Computed values

We ran DFT-HSE06 on Ag3CoBr2Cl6 [P-1] and found that its size of the largest magnetic moment inside any cobalt atomic sphere is 2.67 μB, its size of the largest magnetic moment inside any silver atomic sphere is 0.36 μB and its size of the largest magnetic moment inside any chlorine atomic sphere is 0.15 μB.
When TiTa$_2$P [Cmcm] is calculated with DFT-r2SCAN, the number of electrons in occupied 3d states per Ti atom is 2.9, the Ti 3d-band center vs. E$_F$ (occupied states) is -1.59 eV, the number of electrons in occupied 5d states per Ta atom is 4.2, the Ta 5d-band center vs. E$_F$ (occupied states) is -2.36 eV, the number of electrons in occupied 3p states per P atom is 3.6 and the P 3p-band center vs. E$_F$ (occupied states) is -5.04 eV.